When an additional copper atom in the amorphous GeO₂ matrix (averaged over cells with only the lowest-energy site of each counted) is calculated with HSE06 on r2SCAN geometries (remark: not checked against measurements; a learned potential made the glass), the (+2/+1) thermodynamic transition level above the valence band edge is 1.98 eV, the (+1/0) thermodynamic transition level above the valence band edge is 4.24 eV and the (0/−1) thermodynamic transition level above the valence band edge is 4.33 eV.